First-principles data

## HfS$_3$ (hafnium trisulfide), two-dimensional (2D) nanosheet
PBEsol results
mean nearest-neighbour distance: 2.327 Å
distance between the outermost atomic planes: 5.821 Å
cell length a: 3.562 Å
b-axis length: 5.034 Å
mean S-site bond distance (CN = 4): 2.570 Å

## W$_2$MoGeSi$_5$ (Cm)
PET-OMAD-S (machine-learned potential) results
remark: without LO-TO splitting
highest phonon wavenumber at q = 0 (without LO–TO splitting): 411 cm-1

## In6As3SbP2 (P31m), -2% uniaxial strain along [0001]
PET-OMAD-S+D3(BJ) (machine-learned potential) results
total energy per atom referenced to zero strain: 3.160 meV/atom
axial stress under uniaxial loading (tensile positive): -1.847 GPa

## SeMoO6 (P4/mmm), at 2.5 GPa
PBE+U results
mean density of states in a window of roughly ±0.2 eV centred on E$_F$: 0.478 states/eV per atom

## orthorhombic Li2CoAlF7 (Imma)
r2SCAN results
net spin moment: 0.3 Bohr magnetons per atom

## CrBC (R$\bar{3}$m)
rev-vdW-DF2 results
cell length a: 2.645 Å
length of lattice vector c: 22.84 Å
mass per unit volume: 5.387 g/cc
mean nearest-neighbour distance: 1.782 Å

## Y$_2$O$_3$ (yttrium oxide) (P6/mmm), initial space group P$\bar{6}$2m
PBE results
E − E(P$\bar{3}$m1): 139.2 meV/atom

## SnSiO$_4$ (Imm2), under 7.5 GPa
r2SCAN results
m$_e$*: 0.56 m₀

## BiGaS$_3$ (R3c), under 0.5 GPa
PBE0@PBE results
calculated band gap E$_g$: 2.0 eV

## HfTa$_3$C$_4$ (Pm$\bar{3}$m)
AM05 results
calculated band gap E$_g$: 0.0 eV

## Ti$_3$NiSi$_8$ (Cmmm), using the Co$_3$NiSi$_8$ cell parameters
PBEsol results
mean nearest-neighbour distance: 2.224 Å
mean Ti-site bond distance (CN = 8): 2.346 Å

## HgSiO3 (C2/m)
HSE06@PBE results
calculated band gap E$_g$: 2.3 eV

## rutile zinc fluoride (P4$_2$/mnm), uniaxially strained by -3% along [001]
PBEsol results
remark: doubtful
harmonic mean of the directional hole effective masses: 1.652 m₀

## Pb3Si4C5Ge2 (Cm)
PBEsol results
mass per unit volume: 6.672 g/cc
mean nearest-neighbour distance: 2.066 Å
b-axis length: 3.159 Å
length of lattice vector c: 10.29 Å
conventional-cell β: 99.58 deg
average first-shell bond length around the Pb site: 2.632 Å

## HfSi$_5$N$_8$ (Pm), +3.6% equibiaxial strain in (001), other strain components zero
HSE06@PBE results
calculated band gap E$_g$: 4.2 eV

## Sc$_2$S$_2$Se (I$\bar{4}$m2), under 1.5 GPa
PBE0 results
calculated band gap E$_g$: 1.9 eV